Simulation summary

formula, theory, result
"VV (q = 0) with three side-site Sn atoms in zinc-blende SiC under applied strain components of +0.8%, −0.6% and 0%", "Our DFT code (PBE, 216 sites)", zero-field splitting D 1227 MHz; isotropic part of the ¹³C hyperfine tensor at C1 85.9 MHz; anisotropic HFCC b of ¹³C at C1 20.2 MHz
"NV⁻ in 3C-SiC with back Sn+Sn+Sn at (−1, −1, −2)% strain", "Our DFT code (PBE, 216 sites)", zero-field splitting D 1175 MHz; isotropic part of the ¹³C hyperfine tensor at C1 88.9 MHz; anisotropic HFCC b of ¹³C at C1 20.2 MHz
"negative NV centre in a diamond crystal under (−2, +1, −0.5) percent strain", VASP (PBE), zero-field splitting D 3027 MHz; rhombic ZFS parameter 60.3 MHz; anisotropic HFCC b of ¹³C at C1 26.1 MHz